{"compound": "YZrB₄", "space_group": "P6/mmm, no. 191", "method": "r2SCAN", "bulk modulus B_0 [GPa]": 202}
{"compound": "Y₄Ga₂O", "space_group": "P2₁/m, no. 11", "method": "PBEsol", "bulk modulus B_0 [GPa]": 62}
{"compound": "Ba2PtZn", "space_group": "R3m", "method": "r2SCAN", "bulk modulus B_0 [GPa]": 19}
{"compound": "Sr₆GaN₅", "space_group": "P6₃/mcm, no. 193", "method": "r2SCAN", "bulk modulus B_0 [GPa]": 67}
{"compound": "LaMo₅O₈", "space_group": "P2₁/c, no. 14", "method": "r2SCAN", "bulk modulus B_0 [GPa]": 209}
{"compound": "W3MoS8", "space_group": "P-6m2", "method": "r2SCAN+rVV10", "bulk modulus B_0 [GPa]": 60}
{"compound": "Th₇Rh₃", "space_group": "P6₃mc, no. 186", "method": "r2SCAN", "bulk modulus B_0 [GPa]": 78}
{"compound": "V₂O₃(OH)₂", "space_group": "C2/m, no. 12", "method": "r2SCAN+rVV10", "bulk modulus B_0 [GPa]": 81}
{"compound": "Ir3Zn5", "space_group": "Cmmm", "method": "r2SCAN", "bulk modulus B_0 [GPa]": 198}
{"compound": "GdAsTe", "space_group": "Pnma", "method": "r2SCAN", "bulk modulus B_0 [GPa]": 67}
{"compound": "palladium selenate", "space_group": "C2/c, no. 15", "method": "r2SCAN+U", "bulk modulus B_0 [GPa]": 22}
{"compound": "phenacite-type germanium nitride", "method": "r2SCAN+rVV10", "bulk modulus B_0 [GPa]": 202, "experiment": "bulk modulus = 218 GPa (β)"}
{"compound": "Cd5In2Te8", "space_group": "I-4m2", "method": "r2SCAN", "bulk modulus B_0 [GPa]": 32}
{"compound": "La2Ni4ZnSi3", "space_group": "P-4m2", "method": "r2SCAN", "bulk modulus B_0 [GPa]": 125}
{"compound": "copper indium telluride", "space_group": "I4̄2d, no. 122", "method": "r2SCAN+rVV10", "bulk modulus B_0 [GPa]": 52, "experiment": "bulk modulus = 36 GPa (chalcopyrite)"}
{"compound": "ZnIn₂SnP₄", "space_group": "I4̄2m, no. 121", "method": "r2SCAN+rVV10", "bulk modulus B_0 [GPa]": 73}
{"compound": "AgBe₂GaSe₄", "space_group": "I4̄2m, no. 121", "method": "r2SCAN", "bulk modulus B_0 [GPa]": 69}
{"compound": "LuAuO₂", "space_group": "P6₃/mmc, no. 194", "method": "r2SCAN", "bulk modulus B_0 [GPa]": 134}
{"compound": "CrB-type ScSi", "space_group": "Cmcm", "method": "r2SCAN", "bulk modulus B_0 [GPa]": 107}
{"compound": "ScV₅Ge₅", "space_group": "C2/m, no. 12", "method": "r2SCAN", "bulk modulus B_0 [GPa]": 120}
{"compound": "Na₂PdH₂", "space_group": "I4/mmm, no. 139", "method": "r2SCAN+rVV10", "bulk modulus B_0 [GPa]": 32}
{"compound": "La₃Au₃Bi₄", "space_group": "I4̄3d, no. 220", "method": "r2SCAN+rVV10", "bulk modulus B_0 [GPa]": 74}
{"compound": "MnAlSi", "space_group": "I4mm, no. 107", "method": "r2SCAN", "bulk modulus B_0 [GPa]": 188}
{"compound": "Co₂ZrO₆", "space_group": "P3̄1m, no. 162", "method": "r2SCAN", "bulk modulus B_0 [GPa]": 238}
{"compound": "MgFeTi(PO₄)₃", "space_group": "R3c, no. 161", "method": "r2SCAN+U", "bulk modulus B_0 [GPa]": 138}
{"compound": "quadruple perovskite AgCu₃V₄O₁₂", "method": "r2SCAN+U", "bulk modulus B_0 [GPa]": 225}
{"compound": "Ca₂AlCrO₅", "space_group": "Ima2, no. 46", "method": "r2SCAN+U", "bulk modulus B_0 [GPa]": 149}
{"compound": "Hf₆NiBi₂", "space_group": "P6̄2m, no. 189", "method": "r2SCAN", "bulk modulus B_0 [GPa]": 121}
{"compound": "BeZnSi2P4", "space_group": "I-4", "method": "r2SCAN+rVV10", "bulk modulus B_0 [GPa]": 99}
{"compound": "Ti₃N₂", "space_group": "R3̄c, no. 167", "method": "PBEsol", "bulk modulus B_0 [GPa]": 244}
{"compound": "Y₄Ga₃Ge", "space_group": "Pmm2, no. 25", "method": "r2SCAN", "bulk modulus B_0 [GPa]": 76}
{"compound": "CaCdSe2", "space_group": "P4/nmm", "method": "r2SCAN+rVV10", "bulk modulus B_0 [GPa]": 61}